{"formula": "Rb₂VI₃F", "sg": "Immm", "xc": "PET-OMat-S (machine-learned potential)", "softest optical mode frequency at q = 0 (negative if unstable) [1/cm]": 30.69}
{"formula": "Sc₅AlN₆", "sg": "Cmmm", "xc": "PET-OMat-S (machine-learned potential)", "ΔHf [eV per atom]": -1.78}
{"formula": "Pt5Rh", "sg": "P-62m", "xc": "DFT-r2SCAN", "ΔHf [eV per atom]": 0.06}
{"formula": "W₃VC₄", "sg": "P-6m2", "xc": "DFT-r2SCAN", "room-temperature resistivity [μΩ cm]": 42.9}
{"formula": "hcp silver", "sg": "P6₃/mmc", "xc": "HSEsol", "remark": "without LO-TO splitting", "maximum zone-center phonon frequency (no LO-TO splitting) [1/cm]": 177}
{"formula": "GaAlN₂", "sg": "P3m1", "xc": "DFT-PBEsol", "calculated energy gap [eV]": 2.84}
{"formula": "MgZn₇SSe₇", "sg": "P3m1", "xc": "EV93", "harmonic mean of the directional hole effective masses [m₀]": 0.465}
{"formula": "ScAlN₂", "sg": "I4₁/amd", "case": "+1.5% equibiaxial strain in (001), other strain components zero", "xc": "AM05", "calculated minimum direct band gap [eV]": 0.921}
{"formula": "IrAl2", "sg": "P-62m", "xc": "MACE-MPA-0 (machine-learned potential)", "bulk modulus B [GPa]": 183}
{"formula": "rock salt strontium selenide", "case": "biaxial ε∥ = -2.4%, (001) plane", "xc": "DFT-HSE06", "calculated energy gap [eV]": 2.99, "experiment": "unstrained SrSe (NaCl type, Fm-3m): optical gap = 3.73 eV (300 K, absorption edge)"}
{"formula": "Sc₆Bi₄SeS", "sg": "C2/m", "xc": "DFT (LDA)", "ΔHf [eV per atom]": -1.17}
{"formula": "ZrSHBr", "sg": "Cm", "xc": "HSE06+D3", "mean atomic volume [Å^3/atom]": 18.1}
{"formula": "Sn₂GeSi", "sg": "P-4m2", "xc": "MACE-MPA-0 (machine-learned potential)", "G_VRH [GPa]": 23.58, "polycrystalline Young's modulus (Hill) [GPa]": 62.81, "C11 [GPa]": 97.87, "C12 [GPa]": 38.21, "C13 [GPa]": 51.07, "C33 [GPa]": 83.30}
{"formula": "In₄Al₂N₃P₃", "sg": "C222", "case": "fixed Ga₄Al₂N₃P₃ cell", "xc": "DFT-r2SCAN", "density of states within about 0.4 eV of the Fermi energy [states/eV per atom]": 0.125}
{"formula": "MnPbAl₂", "sg": "I4/mmm", "xc": "DFT-HSE06", "remark": "without LO-TO splitting", "maximum zone-center phonon frequency (no LO-TO splitting) [1/cm]": 201}
{"formula": "Ga2Al3PBi4", "sg": "R3m", "xc": "DFT-r2SCAN", "mean atomic volume [Å^3/atom]": 29.6}
{"formula": "CsO2Cl", "sg": "C2/c", "xc": "DD-r2SCANH", "calculated minimum direct band gap [eV]": 7.652}
{"formula": "Ca₂AlGaO₅", "sg": "Cm", "xc": "DFT-HSE06", "Γ-point frequency of the computational cell's topmost phonon branch [1/cm]": 804.6, "ΔE_mix vs. Fmmm Ca₂Al₂O₅ and Fmmm Ca₂Ga₂O₅ [meV/atom]": 1.021}
{"formula": "Ta₃Pt₄Cu", "sg": "Pmmm", "case": "fixed Ta₃Ru₄Cu cell", "xc": "DFT-HSE06", "remark": "without LO-TO splitting", "maximum zone-center phonon frequency (no LO-TO splitting) [1/cm]": 263}
{"formula": "Ti₃AlN", "sg": "P4/mbm", "xc": "TM", "density of states within about 0.4 eV of the Fermi energy [states/eV per atom]": 0.826}
{"formula": "In2GeI4", "sg": "C2/m", "xc": "MACE-MPA-0 (machine-learned potential)", "softest optical mode frequency at q = 0 (negative if unstable) [1/cm]": 17.72}
{"formula": "Al₆N₅P", "sg": "P31m", "case": "biaxial ε∥ = +1.2%, (0001) plane", "xc": "DFT-r2SCAN", "calculated minimum direct band gap [eV]": 3.819}
{"formula": "tungsten phosphide", "sg": "P-6m2", "xc": "DFT-r2SCAN", "ΔHf [eV per atom]": -0.43}
{"formula": "PdAg", "sg": "Pm-3m", "xc": "rSCAN", "remark": "doubtful: the average over energy may be far from the value at the Fermi level itself, and can even change the other way", "density of states within about 0.2 eV of the Fermi energy [states/eV per atom]": 0.451}
{"formula": "SrAgIn", "sg": "Imm2", "case": "biaxial ε∥ = -0.75%, (001) plane", "xc": "DFT-r2SCAN", "d_max from Ag to its first coordination shell [angstrom]": 3.604, "εzz (z normal to the (001) plane) [%]": 0.731}
{"formula": "RbNaZn₂As₂", "sg": "P-3m1", "xc": "DFT-HSE06", "calculated minimum direct band gap [eV]": 1.187}
{"formula": "Ti₅S₂Se₆Te₂", "sg": "P3m1", "case": "biaxial ε∥ = +2%, (0001) plane", "xc": "DFT-HSE06", "calculated energy gap [eV]": 0.00}
{"formula": "NaTe", "sg": "P6₃/mmc", "xc": "r2SCAN+D4", "density of states within about 0.4 eV of the Fermi energy [states/eV per atom]": 0.413}
{"formula": "Rb₂NbSeBr₅", "sg": "I4mm", "xc": "r2SCAN+D3(BJ)-ATM", "ΔHf [eV per atom]": -1.62}
{"formula": "MgGe₃S₂Se₂", "sg": "R-3m", "xc": "DFT-PBEsol", "harmonic mean of the directional hole effective masses [m₀]": 0.222, "G_VRH [GPa]": 45.92, "polycrystalline Young's modulus (Hill) [GPa]": 113.1, "C11 [GPa]": 128.9, "C12 [GPa]": 36.29}
{"formula": "Mg₃Zr₂", "sg": "R-3m", "case": "biaxial ε∥ = +1%, (0001) plane", "xc": "rVV10", "mean atomic volume [Å^3/atom]": 23.7}
{"formula": "CdZn2S2Se", "sg": "Imm2", "xc": "optB88-vdW", "calculated energy gap [eV]": 0.97}